Calculated properties

Compound & Space group & Case & Method & Remark & Result \\
\hline
hexagonal lanthana & P$\bar{3}$m1 & Zr–vacancy complex (ZrLa–VO), charge -2, spin 3/2, on the O site with 4 La at a mean 2.39 Å, about C3v symmetry, nucleus: La with 6 O at 2.39 to 2.99 Å, with the most spin, mean of 3 alike & hybrid DFT (HSE06) & hardly checked against measurements for such a metal; the orbital term is left out, and may be large; the isotropic part lacks core polarization & smallest-magnitude principal value of the HFC tensor A(¹³⁹La) 56.6 MHz; intermediate-magnitude principal value of the ¹³⁹La hyperfine tensor 62.3 MHz; largest-magnitude principal value of the ¹³⁹La hyperfine tensor 76.6 MHz \\
vacant O site near the interface of the Hf$_{0.5}$Zr$_{0.5}$O$_{2}$/SiO$_{2}$ stack on the (001) face of Si & - & 0.6 Å into the amorphous SiO2 from interface 2, the first interface of SiO2 with Hf0.5Zr0.5O2, at a site bonded to 2 Si, Fermi level at the VBM of Si, against O2 molecules & hybrid DFT (HSE06) & one site in one model; not checked against measurements & defect formation energy in charge state 0 5.18 eV \\
third transition state in the aqueous cleavage of the Si-N bond of Si(OSiH3)2(NH2)-NHSiH3 (a cluster model of silicon oxynitride) by HO2⁻ (keeping its O-O bond) & - & 3 further explicit waters, etchant at 1 mol/L, associative path; at this point: Si-N breaks & B3LYP-D4/C-PCM & - & r(Si–N_leaving) 2.548 Å; unsigned wavenumber of the imaginary mode 136 cm^-1 \\
surface step SiH$_{3}$CH$_{3}$(ads) → CH$_{3}$(ads) + SiH$_{3}$(ads) on Co/Si-terminated CoSi(100) with a preadsorbed CO coverage of 3.4 nm⁻² & - & in-plane cell area 1.17 nm² & rev-vdW-DF2 & this method missed its lab check on clean surfaces' barriers & activation barrier relative to the adsorbed reactant 1.07 eV; transition-state energy relative to the separately adsorbed products 1.24 eV; transition-state energy referenced to the vapor-phase reactant -0.34 eV \\
Ru-Al compound Ru$_{2}$Al$_{3}$ & I4/mmm & unsupported Ø 0.47 nm nanowire with [100] axial orientation, made, wire stoichiometry Al$_{2}$Ru$_{2}$, 4 atoms in the 1D unit cell & RPBE on rescaled r2SCAN geometries & this method missed its lab check on elements' work functions & work function 3.71 eV \\
amorphous In-Zn oxide (In:Zn = 2:1) & - & O atom (neighbours Zn at 2.07 Å (which has 4 O), In at 2.14 Å (6 O), In at 2.18 Å (5 O), In at 2.25 Å (5 O)), defect-free, quenched sample 3, 1 eV broadening, energy scale calibrated to ZnO's measured peak & LAK with a full core hole on r2SCAN geometries & not checked against measurements; a learned potential made the glass & O K-edge absorption cross section at the 1st of 3 peaks 1.20 Mb; maximum cross-section σ$_{max}$ of O K-edge absorption peak 2 of 3 0.56 Mb; σ$_{abs}$ at the 3rd of 3 O K-edge peaks 0.48 Mb \\
near-interfacial C_i defect in the Al$_{2}$O$_{3}$-on-4H-SiC(0001) structure & - & 4.0 Å into the amorphous Al2O3 from interface 2, the C face, (000-1), of 4H-SiC against Al2O3, bonded to 1 Al + 2 O at charge +2, bonded to 5 Al at charge -4, Fermi level at the VBM of 4H-SiC, against graphite & DFT (r2SCAN) & one site in one model; includes a wider rearrangement of the stack; the defect moves or rebonds away from this site; its depth differs with its charge; not checked against measurements & defect formation energy in charge state -4 11.38 eV \\
amorphous Ga-Zn mixed oxide with a molar Ga-to-Zn ratio of 1:2 & - & O atom (bonded to 4 Zn; 3.87 Å from the defect) at an O vacancy (charge 0; the missing O was bonded to 1 Ga and 3 Zn; nearest metals Zn at 1.5 Å, Ga at 1.7 Å, Zn at 2.2 Å, Zn at 2.2 Å and Zn at 3.3 Å) & DFT (r2SCAN) & not checked against measurements; a learned potential made the glass; with the core hole its sign may differ & initial-state ΔBE(O 1s) vs. the O mean in the defect-free film -0.50 eV; initial-state oxygen 1s core-electron binding energy minus that of the same atom without the defect -0.03 eV \\
the reaction Al(CH3)2Cl* → Al(CH3)Cl* + CH3* on Al/Ni-terminated NiAl(110) precovered with 7.5 CH3 per nm² & - & 0.94 nm² cell & rev-vdW-DF2 & this method missed its lab check on clean surfaces' barriers; the layer has a lower arrangement that the search missed; the barrier may be far too high, as the path may not begin at the reactant's lowest pose; the saddle has no imaginary mode on a rigid slab; the layer rearranges into a higher form than its reference, and a lower one may exist & transition-state energy referenced to the vapor-phase reactant 0.52 eV \\
β-silicon nitride & - & Tc substituting for Si (TcSi), Q = 0, S = 1/2, point group ~Cs & r2SCAN on HSE06 geometries & - & total spin population on the N atoms 0.25 electrons; total spin population on the Si atoms 0.04 electrons; total spin population on the Tc atoms 0.71 electrons \\
amorphous In-Ga mixed oxide with a molar In-to-Ga ratio of 2:1 & - & O atom (bonded to 2 In and 2 Ga; to 2 In and 1 Ga without the defect; 2.57 Å from the defect) at an O vacancy holding one H (charge -1; as H on metal; the missing O was bonded to 2 In and 2 Ga; nearest metals In at 1.6 Å, In at 2.0 Å, Ga at 2.2 Å, Ga at 3.0 Å and Ga at 3.3 Å) & LAK on r2SCAN geometries & such values missed their lab check; a learned potential made the glass; it may ionize in a larger cell; metals trap two of the electrons, and in HSE06 such forms are almost never as stable as charge +1; includes a lasting rearrangement of the glass & C_Q(¹⁷O) 2.58 MHz \\
NbAs & I41md & free-standing 1.13 nm thick (112) film, 10 atomic layers, unlike faces with the top one Nb-terminated, with 3.2 Cl atoms/nm² adsorbed in an ordered layer on the top face & RPBE on rescaled r2SCAN geometries & not checked against measurements & chlorine adsorption energy ΔE$_{ads}$ per adatom (referenced to ½ Cl$_{2}$, negative if favorable, without zero-point correction) -2.83 eV \\
fluorinated monoclinic HfO$_{2}$ (001) bearing 7.6 bridge-bonded F/nm², then modified by 5.7/nm² substitutions of 2 F for an O & - & recoil ejection of HfF from the surface, 7.658 eV recoil of HfF as a whole along the outward surface normal, 2 Hf-O and 5 Hf-F bonds to the surface, Hf 1.61 Å below the highest atom, 1.06 nm² cell, 0 K, single trajectory, departing fragment = kicked atoms plus any ligands still attached, minus any atoms that broke away & r2SCAN molecular dynamics & may be off, as the trajectory didn't conserve energy well & drag-back force on the escaping fragment at 242.04 fs 1.90 eV/Å; drag-back force on the escaping fragment at 308.03 fs 0.57 eV/Å \\
reaction Mo(acac)3(g) + SiH4(g) → Mo(s) + SiH3OC(CH3)(CHC(CH3)(O))(g) + 8/5 CH2CCHCCH(g) + 2 CO2(g) + 43/10 H2(g) & - & acac: acetylacetonate & r2SCAN+rVV10//rev-vdW-DF2 & this method missed its lab check, putting depositions too far uphill & electronic energy of reaction 9.87 eV; ΔG$_{rxn}$ (200 °C, each gas at 1 bar) 3.93 eV; ΔG$_{rxn}$ (300 °C, each gas at 1 bar) 2.90 eV; ΔG$_{rxn}$ (400 °C, each gas at 1 bar) 1.87 eV \\
pristine amorphous InGaZnO$_{4}$ & - & reaction Si2Cl6 → SiCl3* + SiCl3* (dissociative adsorption; SiCl3 = trichlorosilyl), in-plane supercell area of 1.16 nm² & r2SCAN+rVV10 & this method missed its lab check on barriers; a barrierless path may exist; one patch of a glass that a learned potential made & barrier height ΔE‡ referenced to the adsorbed reactant state 0.12 eV; energy of the transition state with respect to the infinitely separated reactants -1.03 eV; reverse barrier 1.83 eV; overall barrier E$_{b}$ (biggest climb from any state to a downstream state in the energy diagram) 0.12 eV \\
pristine InAs(110) & - & recoil ejection of In from the surface, In sitting 0.72 Å below the top atom, 3-fold coordinated to substrate As, one run after a 6.49 eV kick straight out along the normal, lateral cell area 1.57 nm², 0 K & r2SCAN molecular dynamics & - & surface-normal KE of In (t = 16.28 fs) 5.95 eV; surface-normal KE of In (t = 33.99 fs) 4.90 eV; surface-normal KE of In (t = 50.29 fs) 4.00 eV; surface-normal KE of In (t = 71.73 fs) 3.55 eV; surface-normal KE of In (t = 94.18 fs) 3.25 eV; surface-normal KE of In (t = 113.84 fs) 2.89 eV \\